Computed values

Sb2STeSe (P2/m) by LDA (remark: doubtful: it includes the strain energy of another functional's geometry) => enthalpy of mixing ΔH_mix from the R-3m end members Sb2STe2 and Sb2SSe2 2.276 meV atom⁻¹